{"formula": "NbSe2Br2", "case": "substitutional Ti on the Nb site in a sheet, 1 in 6", "xc": "DFT (PBEsol)", "ionization potential [eV]": 5.14}
{"formula": "γ-TiAl", "case": "(101) slab, 13.9 Å film", "xc": "WC", "remark": "doubtful: it includes the strain energy of another functional's geometry", "surface energy [J/m2]": 1.85}
{"formula": "Ga5InN6", "sg": "R3, No. 146", "case": "substitutional Zn on the Ga site (site 2 of 3), 20% Zn", "xc": "TASK", "remark": "doubtful", "net spin moment of the cell [μB]": 0.142, "largest spin moment on one atom [μB]": 0.020}
{"formula": "ordered Al0.5In0.5N", "sg": "P-4m2, No. 115", "xc": "SevenNet-l3i5 (machine-learned potential)", "bulk modulus [GPa]": 156}
{"formula": "TiO2", "sg": "Pnma, No. 62", "case": "(010) slab, 3.7 Å film", "xc": "DFT (PBEsol)", "calculated band gap [eV]": 3.51, "observed": "TiO2 (TiO2(B)): band gap 3.0 eV (n-type)"}
{"formula": "YInScAlN4", "sg": "Cm, No. 8", "xc": "PET-OMat-S (machine-learned potential)", "volume [Å³/atom]": 14.8}
{"formula": "Hf2CN", "sg": "R-3m, No. 166", "case": "substitutional Sn on the Hf site, 12.5% Sn", "xc": "DFT (PBEsol)", "lattice constant a [Å]": 3.233, "lattice constant c [Å]": 15.84, "mean distance from the doped site to its 6 nearest neighbours [Å]": 2.313, "change in volume per atom [%]": 1.330}
{"formula": "In3Ga3P4As2", "sg": "P3m1, No. 156", "case": "substitutional Se on the As site (next to 4 In), 1 in 6", "xc": "PBE+D3", "remark": "doubtful: it includes the strain energy of another functional's geometry", "substitution energy [eV]": -0.15}
{"formula": "Rb2NiF6", "sg": "Fm-3m, No. 225", "xc": "DFT (PBEsol)", "mean electronic relative permittivity": 2.357}
{"formula": "InGaAl10As12", "sg": "Amm2", "xc": "DFT (PBEsol)", "remark": "doubtful", "electron effective mass [m_e]": 0.32}
{"formula": "rock-salt ZrN", "case": "(001) slab, 9.2 Å film", "xc": "revPBE", "remark": "doubtful: it includes the strain energy of another functional's geometry", "surface energy [J/m2]": 1.24}
{"formula": "α-GeTe", "sg": "R3m", "case": "(11-20) surface, 6.2 Å film", "xc": "PET-MAD-S 1.6 (machine-learned potential)", "surface energy [J/m2]": 0.45}
{"formula": "zinc-blende GaN", "case": "(110) slab, 6.4 Å film", "xc": "DFT-LDA", "remark": "doubtful: it includes the strain energy of another functional's geometry", "surface energy [J/m2]": 2.09}
{"formula": "Cu2Al3", "sg": "P-3m1, No. 164", "case": "(0001) slab, 10.1 Å film", "xc": "revPBE", "remark": "doubtful: the k-mesh, or the interpolation on it, may be too coarse", "density of states within about 0.2 eV of the Fermi level [states/eV per atom]": 0.426}
{"formula": "CdCrTe2", "sg": "R3m, No. 160", "case": "(010) slab, 8.9 Å film", "xc": "MACE-MPA-0 (machine-learned potential)", "surface energy [J/m2]": 0.22}
{"formula": "Na4TiSnO6", "sg": "C2, No. 5", "xc": "DFT (PBEsol)", "volume [Å³/atom]": 11.6}